{"formula": "PbAl2HfO6", "sg": "P4/mmm", "xc": "LDA", "remark": "doubtful: it includes the strain energy of another functional's geometry", "formation energy [eV/atom]": -2.84}